First-principles data

Compound	Symmetry	System	observed	Theory	Result
MnFeCo3Ni3	No. 12	-	-	DFT-PBEsol	mass density 9.094 g/cc; mean nearest-neighbour distance 2.456 angstrom; lattice parameter a 6.963 angstrom; b-axis lattice constant 6.932 angstrom; c 4.937 angstrom; β (conventional cell) 134.7 °
chalcopyrite AgTlTe2	-	-	-	DFT-PBEsol	mass density 6.967 g/cc; mean nearest-neighbour distance 2.767 angstrom; lattice parameter a 6.451 angstrom; c 13.00 angstrom; average distance from the Ag site to its 4 nearest neighbors 2.732 angstrom
As8SeS5Te6	No. 6	-	-	r²SCAN+D3(BJ)	mass density 5.261 g/cc; mean nearest-neighbour distance 2.502 angstrom; lattice parameter a 6.852 angstrom; b-axis lattice constant 3.847 angstrom; c 19.41 angstrom; β (conventional cell) 98.28 °
NiGe4	No. 152	-	-	DFT-r2SCAN	mass density 6.965 g/cc; mean nearest-neighbour distance 2.474 angstrom; lattice parameter a 6.100 angstrom; c 7.751 angstrom; average distance from the Ni site to its 8 nearest neighbors 2.495 angstrom
SbB3N4	No. 38	-	-	DFT-r2SCAN	mass density 3.517 g/cc; mean nearest-neighbour distance 1.492 angstrom; lattice parameter a 2.616 angstrom; b-axis lattice constant 7.057 angstrom; c 10.75 angstrom; average distance from the Sb site to its 4 nearest neighbors 2.345 angstrom
diindium monoxide (In2O)	No. 166	-	In2O (phase not stated): density 6.99 g/cm³	r²SCAN+D3(BJ)	mass density 6.859 g/cc; mean nearest-neighbour distance 2.410 angstrom; lattice parameter a 3.172 angstrom; c 40.95 angstrom; average distance from the In site to its 3 nearest neighbors 2.413 angstrom
Mn2Pd4InSn	No. 166	AFM stacking of FM (0001) layers	-	DFT-PBEsol	mass density 10.12 g/cc; mean nearest-neighbour distance 2.718 angstrom
Ce2Au2O2TeS	No. 74	-	-	DFT-PBEsol	mass density 9.404 g/cc; mean nearest-neighbour distance 2.543 angstrom; lattice parameter a 5.490 angstrom; b-axis lattice constant 5.539 angstrom; c 20.11 angstrom; average distance from the Au site to its 7 nearest neighbors 2.858 angstrom
LiGa3As2Se2	No. 115	-	-	DFT-r2SCAN	mass density 4.730 g/cc; mean nearest-neighbour distance 2.453 angstrom; lattice parameter a 3.980 angstrom; c 11.61 angstrom; average distance from the Li site to its 4 nearest neighbors 2.521 angstrom
Hf5AlC2	No. 187	-	-	DFT-r2SCAN	mass density 11.44 g/cc; mean nearest-neighbour distance 2.468 angstrom; lattice parameter a 3.248 angstrom; c 14.99 angstrom; mean first-shell distance ⟨R⟩ for the Hf site 2.745 angstrom
HfS2	Pnma	-	HfS2 (hexagonal, P-3m1): density 6 g/cm³	DFT-HSE06	mass density 7.695 g/cc; mean nearest-neighbour distance 2.621 angstrom; lattice parameter a 6.746 angstrom; b-axis lattice constant 3.838 angstrom; c 8.088 angstrom; mean first-shell distance ⟨R⟩ for the S site 2.636 angstrom
PdAlCl6	No. 2	-	-	DFT-r2SCAN	mass density 3.419 g/cc; mean nearest-neighbour distance 2.316 angstrom; lattice parameter a 5.894 angstrom; b-axis lattice constant 5.968 angstrom; c 6.336 angstrom; average distance from the Al site to its 6 nearest neighbors 2.333 angstrom
HfMnCoSn	No. 216	-	-	DFT-r2SCAN	mass density 11.48 g/cc; mean nearest-neighbour distance 2.683 angstrom; lattice parameter a 6.195 angstrom; average distance from the Hf site to its 8 nearest neighbors 2.683 angstrom
barium monoselenide (BaSe)	No. 186	-	BaSe (B1, Fm-3m): density 5.02 g/cm³	DFT-r2SCAN	mass density 4.154 g/cc; mean nearest-neighbour distance 3.190 angstrom; lattice parameter a 5.526 angstrom; c 13.08 angstrom; mean first-shell distance ⟨R⟩ for the Se site 3.214 angstrom
Ti3Pt2NiSi3	No. 8	-	-	DFT-HSE06	mass density 7.898 g/cc; mean nearest-neighbour distance 2.444 angstrom; lattice parameter a 7.038 angstrom; b-axis lattice constant 12.19 angstrom; c 7.040 angstrom; β (conventional cell) 109.5 °
GaAlBSb3	Cm	-	-	DFT-r2SCAN	mass density 5.190 g/cc; mean nearest-neighbour distance 2.424 angstrom; lattice parameter a 13.76 angstrom; b-axis lattice constant 4.112 angstrom; c 5.921 angstrom; β (conventional cell) 115.4 °
C14H10P2	No. 14	-	-	r²SCAN+D3(BJ)	mass density 1.390 g/cc; mean nearest-neighbour distance 1.205 angstrom; lattice parameter a 11.63 angstrom; b-axis lattice constant 6.549 angstrom; c 7.826 angstrom; β (conventional cell) 105.8 °
C4Cl3CoO4Ge	R3	-	-	HSE06+D3	mass density 2.194 g/cc; mean nearest-neighbour distance 1.501 angstrom; lattice parameter a 10.06 angstrom; c 9.072 angstrom; average distance from the Ge site to its 4 nearest neighbors 2.199 angstrom
BaAg2GeSe2Te2	No. 42	-	-	DFT-HSE06	mass density 5.794 g/cc; mean nearest-neighbour distance 2.660 angstrom; lattice parameter a 10.25 angstrom; b-axis lattice constant 10.76 angstrom; c 8.720 angstrom; average distance from the Ge site to its 4 nearest neighbors 2.466 angstrom
YLuCu2In4	No. 38	-	-	DFT-r2SCAN	mass density 8.407 g/cc; mean nearest-neighbour distance 2.772 angstrom; lattice parameter a 7.219 angstrom; b-axis lattice constant 4.372 angstrom; c 10.64 angstrom; average distance from the Cu site to its 9 nearest neighbors 2.858 angstrom
La6C2SnSb	Fm-3m	-	-	DFT-r2SCAN	mass density 6.467 g/cc; mean nearest-neighbour distance 2.818 angstrom; lattice parameter a 10.41 angstrom; average distance from the Sn site to its 12 nearest neighbors 3.680 angstrom
tantalum(IV) carbide (TaC)	No. 194	-	TaC (face-centred cubic, Fm-3m): density 14.3 g/cm³	DFT-r2SCAN	mass density 12.24 g/cc; mean nearest-neighbour distance 2.141 angstrom; lattice parameter a 3.708 angstrom; c 4.397 angstrom; average distance from the C site to its 4 nearest neighbors 2.155 angstrom
silicon(IV) oxide (SiO2)	No. 164	-	SiO2 (phase not stated): density 2.65 g/cm³ (crystalline)	r²SCAN+D3(BJ)	mass density 3.573 g/cc; mean nearest-neighbour distance 1.787 angstrom; lattice parameter a 2.673 angstrom; c 4.512 angstrom; average distance from the O site to its 3 nearest neighbors 1.787 angstrom
InAl3NAs3	No. 25	-	-	DFT-r2SCAN	mass density 4.519 g/cc; mean nearest-neighbour distance 2.305 angstrom; lattice parameter a 3.868 angstrom; b-axis lattice constant 3.869 angstrom; c 10.67 angstrom; average distance from the N site to its 4 nearest neighbors 2.074 angstrom
Ag2HgGeSeTe3	No. 1	-	-	DFT-r2SCAN	mass density 6.434 g/cc; mean nearest-neighbour distance 2.590 angstrom
ZrTe2O6	No. 164	-	-	r²SCAN+D3(BJ)	mass density 4.837 g/cc; mean nearest-neighbour distance 1.875 angstrom; lattice parameter a 5.793 angstrom; average distance from the Te site to its 3 nearest neighbors 1.850 angstrom
BaNi2Si	R3m	-	-	DFT-r2SCAN	mass density 5.815 g/cc; mean nearest-neighbour distance 2.550 angstrom; lattice parameter a 4.018 angstrom; c 17.33 angstrom; average distance from the Ni site to its 6 nearest neighbors 2.378 angstrom
Pb2AlNbO6	No. 225	+2.4% [110] uniaxial strain	-	DFT-HSE06	mass density 8.631 g/cc; mean nearest-neighbour distance 2.104 angstrom; shortest Al–neighbor distance in the first coordination shell 1.903 angstrom; maximum first-shell Al–neighbour separation r_max 1.961 angstrom; average lateral strain -0.606 %
MgIn3	No. 221	-	a = 4.6 Å (L1_2 (AuCu3 type))	DFT-PBEsol	mass density 6.399 g/cc; mean nearest-neighbour distance 3.234 angstrom; lattice parameter a 4.574 angstrom; average distance from the Mg site to its 12 nearest neighbors 3.234 angstrom
Pb2Hg3ZnS6	P3m1	-	-	DFT-PBEsol	mass density 6.529 g/cc; mean nearest-neighbour distance 2.538 angstrom; lattice parameter a 4.113 angstrom; c 22.11 angstrom; average distance from the Pb site to its 4 nearest neighbors 2.829 angstrom
Rb2HgSnSe4	No. 121	-	-	DFT-PBEsol	mass density 5.591 g/cc; mean nearest-neighbour distance 2.810 angstrom; lattice parameter a 8.238 angstrom; c 7.056 angstrom; average distance from the Rb site to its 10 nearest neighbors 3.535 angstrom
MoPt2S4Te2	No. 12	-	-	DFT-r2SCAN	mass density 6.845 g/cc; mean nearest-neighbour distance 2.469 angstrom; lattice parameter a 19.24 angstrom; b-axis lattice constant 3.522 angstrom; c 6.262 angstrom; β (conventional cell) 96.11 °